* Ni2CoAl in I4/mmm: DFT (r2SCAN) interband imaginary permittivity ε″ at 3 eV 10, interband imaginary permittivity ε″ at 5 eV 7.2
* BaLaNi₂Sb₂ in P3̄m1: r2SCAN+rVV10 interband imaginary permittivity ε″ at 3 eV 6.6, interband imaginary permittivity ε″ at 5 eV 9.7
* Mg₃Cu₈In in R3m: DFT (r2SCAN) interband imaginary permittivity ε″ at 3 eV 8.1, interband imaginary permittivity ε″ at 5 eV 4.6
* V₄Cr₃Fe in P4/mmm: DFT (r2SCAN) interband imaginary permittivity ε″ at 0.5 eV 56, interband imaginary permittivity ε″ at 0.75 eV 41, interband imaginary permittivity ε″ at 1 eV 34, interband imaginary permittivity ε″ at 1.25 eV 24, interband imaginary permittivity ε″ at 1.5 eV 21, interband imaginary permittivity ε″ at 2 eV 25